DFT results

PdNi4Cu4(001) (I4/mmm, tetragonal), 7.1 Å film; MACE-MPA-0 (machine-learned potential); specific surface energy 1.8 J/m2